α-cristobalite SiO₂(101) at a coverage of 4.9 NH₂ nm⁻², band of the symmetric N-H stretch of weakly hydrogen-bonded NH2 bonded to Si (the lower in wavenumber of 2 such; one mode per cell) at the reacting site before the step N-H* + Hf(NEtMe)4 → N-Hf(NEtMe)3* + HNEtMe, A_cell = 1.6 nm² by r2SCAN+rVV10 (remark: not checked against measurements; one of several forms of this termination) → surface-normal component of the infrared intensity per cell 4.6 km/mol
Si(001)-2×1 surface without adsorbates, band of the wag of SiH2 bonded to C and Si (mixed with the rock of CH3 bonded to Si; one mode per cell) at the reacting site after the step SiH3CH3(g) → SiH2CH3* + H* (at the two atoms of one dimer (bare Si and bare Si)), A_cell = 2.4 nm² by rev-vdW-DF2 (remark: not checked against measurements; the product may have lower forms) → surface-normal component of the infrared intensity per cell 7.4 km/mol